Calculated properties

GaVC2 [P63mc] by PET-MAD-S 1.6 (machine-learned potential) -> elastic modulus C44 49.80 GPa, Poisson's ratio (Hill) 0.327, longitudinal wave speed cL in a polycrystal 7.054 km/s, polycrystalline transverse sound velocity 3.577 km/s, Debye temperature from elastic constants 520.9 K
TiSn2SiO8 [P3m1] by optB88-vdW -> me* 0.73 mₑ
AgP2 [P21/c], (001) surface, 14.5 Å film by PBE+D3 -> IP 5.29 eV
Y2GeSiO7 [Cm], neutral Si vacancy, 55-atom cell by DFT-PBEsol -> total spin magnetic moment of the cell 4 μ_B, maximum atom-resolved spin moment 1.072 μ_B
WMo3O12 [Cm], sheet, 1 layer by rev-vdW-DF2 -> average nearest-neighbor distance 1.780 Å, distance between the outermost atomic planes 6.372 Å, lattice constant a 3.835 Å, cell length b 7.419 Å
calcite-type SrCO₃ by DFT (LDA) -> ΔHf -2.56 eV per atom [expt.: SrCO3 (strontianite, Pnma): formation enthalpy = -1218 kJ/mol (298 K)]
BiAl₃O₆ [R3, rhombohedral], Sn at the Bi position (Sn_Bi), substitution level 1/4 by PBE+D3(BJ) -> calculated max. energy gap near EF 1.449 eV, calculated E_gap (HOMO-LUMO) 0.267 eV
GeSi₅ [P1̄, triclinic], P at the Ge position (P_Ge), substitution level 1/4 by DFT-PBEsol -> lattice constant a 3.866 Å, cell length b 6.685 Å, unit-cell edge length c 10.15 Å, mean distance between the dopant and its 4 nearest neighbours 2.357 Å, change in cell volume per atom -1.512 %
TiCu₂Al [P4mm, tetragonal], (110)-oriented surface, 4.1 Å slab by DFT-PBEsol (remark: doubtful: it includes the strain energy of another functional's geometry) -> surface energy 1.91 J m⁻²
BaSeS3 [P21/m], (100) surface, 16.3 Å film by LAK -> CBM depth below vacuum 3.42 eV
KBa₄Sb₃O [I4/mcm, tetragonal], neutral interstitial Ba (Baᵢ), pure-element reservoirs, 36-atom supercell by MACE-MPA-0 (machine-learned potential) -> formation enthalpy 1.36 eV
NiSi [Pmmn], (110) surface, 6.6 Å film by DFT-r2SCAN -> electron work function 4.87 eV [expt.: NiSi (Pnma): work function = 4.82 eV]